Simulation summary

tetragonal VZrTi2Ge2 (space group P-4m2, tetragonal), -1% isotropic strain within the (001) plane; PBEsol+DMFT; computed E_gap: 0.00 eV
tetragonal Bi2AsN (space group P4/mmm, tetragonal); HISS; computed E_gap: 0.00 eV
cubic AlCo2Si (space group Fm-3m, cubic); DFT (LDA); computed E_gap: 0.00 eV
NaAg2BiBr4Cl2 (space group P1); GW (G0W0 from r2SCAN); computed E_gap: 3.98 eV